First-principles data

CsO3Br(11-20) [R3m, No. 160], t_film = 9.7 Å; HSE06; theoretical lowest direct band-gap energy E_dir: 6.161 eV
Ni9ZnSb2 [P4/mmm], Sn substituting for Zn, 1 in 4; r2SCAN; energy of substitution: 0.14 eV
Mg2PtGaO6 [R3, No. 146], Cd dopant on a Ga site, site fraction 1/4; OFR2 (remark: doubtful: it includes the strain energy of another functional's geometry); energy of substitution: 3.31 eV
TaO2 [P21/c], (010) surface, 4.8 Å film; HSE06; E_surf: 1.32 J/m2
Au3Cu [Pm-3m, No. 221], Fe dopant on a Cu site, site fraction 1/8; r2SCAN; electronic DOS in a window of about ±0.4 eV centered on the Fermi energy: 0.354 states/eV per atom; spin polarization P close to the Fermi level: -20.96 %; net μ_spin per cell: 3.348 Bohr magnetons; highest spin magnetic moment among all atomic sites: 3.387 Bohr magnetons
chromium(III) oxide [Immm, No. 71]; HSE06 (remark: not the ground state); highest spin magnetic moment among all atomic sites: 2.880 Bohr magnetons; vs experiment: Cr2O3 (R-3c): ordered moment = 2.8 μB (for Cr, 4.2 K)
CeCoC2 [Cc, No. 9]; r2SCAN; electronic DOS in a window of about ±0.2 eV centered on the Fermi energy: 1.490 states/eV per atom
WFe2Al [P4/mmm, No. 123]; PBEsol+DMFT; largest long-lived d-shell local moment in the paramagnetic state: 0.363 Bohr magnetons; largest equal-time local magnetic moment of any d shell: 1.725 Bohr magnetons; effective mass enhancement: 1.494
RhO2 [Pa-3], (110) surface, 5.1 Å film; PBEsol; E_vac − EF: 5.56 eV
silver tetrabromomercurate [I-42m, No. 121], neutral Ar at an interstitial site, 35-site supercell; r2SCAN0; theoretical largest eigenvalue gap in the neighborhood of the Fermi level: 3.241 eV; theoretical energy gap between occupied and unoccupied states: 3.241 eV
Mn2Fe4Ni [R-3m, No. 166]; PBEsol+DMFT; largest long-lived d-shell local moment in the paramagnetic state: 0.683 Bohr magnetons; largest equal-time local magnetic moment of any d shell: 2.171 Bohr magnetons; effective mass enhancement: 1.825
Sc5Pd4Au(101) [P4/mmm, No. 123], t_film = 12.8 Å; HSE06; electronic DOS in a window of about ±0.2 eV centered on the Fermi energy: 0.505 states/eV per atom